Computed values

Co1 Pt1 (P4/nmm, No. 129), (001) facet, t_film = 21.7 Å | DFT-PBEsol | workfunction 5.61 eV
Pd3 Ti1 (I4/mmm, No. 139), neutral palladium monovacancy (site 2 of 2), cell size N_atoms = 32 | DFT-PBEsol | DOS near EF (about ±0.4 eV) 0.651 states/eV per atom